Calculated properties

TiAgCuFr<sub>2</sub>Se<sub>4</sub> in C222 | r2SCAN+D3(BJ)-ATM | electron effective mass m*: 0.97 m₀
intermetallic LaYAgCu in P4mm | GGA-PBEsol | softest optical mode frequency at q = 0 (negative if unstable): 69.75 cm⁻¹
VPbO<sub>2</sub> (vanadium lead oxide) in R-3m, +1% [11-20] uniaxial strain | DFT-LDA | net magnetization: 0.45 μ_B/atom
TiTaGaC (titanium tantalum gallium carbide) in P-3m1 | GAM | atomic volume: 13.8 Å³/atom